Simulation summary

wurtzite GaN with Lu on 8.33% of the cation sites, (0001) film at +3% biaxial strain, one quasi-random Ga44Lu4N48 cell / r2SCAN+rVV10 / mean net Bader charge of Ga 1.64 e / mean net Bader charge of Lu 1.98 e / mean net Bader charge of N -1.67 e